Simulation summary

Compound	Symmetry	System	Functional	Result
rhombohedral Ba2TlVO6	R-3	lattice fixed to that of Ba2TlNbO6	PBEsol	mean nearest-neighbour (NN) spacing 2.126 Å; mean distance d_avg of the 6 nearest atoms from the V site 1.909 Å
hexagonal Hf2ZrV3N6	P-62m	-	PET-OMat-S (machine-learned potential)	C44 157.3 GPa; ν_VRH 0.221; polycrystalline longitudinal sound velocity 7.619 km/s; speed of sound (shear waves, polycrystal) 4.561 km/s; elastic-constant Debye temperature TD 691.5 K
monoclinic LiFeI4	P2/m	↑↓↑↓ spin stacking of (010) planes	MS1	max. atomic spin moment ms 3.760 Bohr magnetons
LaLu2Co2B2O3	I4/mmm	on the lattice of LaY2Co2B2O3	r2SCAN	N(E) within ~0.2 eV of EF 0.266 states/eV per atom